formula & symmetry & functional & average volume per atom [Å³/atom] \\
\hline
MnAg$_{2}$ & C2/m & SevenNet-0 (machine-learned potential) & 17.0 \\
Cd$_{2}$B$_{2}$SiO$_{7}$ & P$\bar{4}$2$_{1}$m & SevenNet-0 (machine-learned potential) & 10.3 \\